Simulation summary

crystal  space group  case  functional  result
CaGeSeO6  P-31c  at 300 K  DFT-r2SCAN  intragrain lattice thermal conductivity along a for a grain size of 100 nm 11 W m-1 K-1; intragranular κ_lat along the b axis (grain size 100 nm) 11 W m-1 K-1; lattice thermal conductivity κL of an individual 100 nm crystallite along the c axis 4.3 W m-1 K-1
Mo2TeS3  P3m1, no. 156  -  r2SCAN+rVV10  E_f -0.77 eV atom⁻¹